Simulation summary

Task: estimate the HSE result for interstitial Ta in monoclinic HfO2 [P21/c] (charge 0, spin 1/2, about C1 symmetry, nucleus: Hf with 7 O at 2.04 to 2.26 Å, 3.78 Å from the atom with the most spin) (remark: hardly checked against measurements for such a metal; the orbital term is left out, and may be large; the isotropic part lacks core polarization).
Answer: isotropic ¹⁷⁷Hf hyperfine coupling a 9.54 MHz and axial ¹⁷⁷Hf hyperfine coupling b (A∥ = a + 2b) 0.33 MHz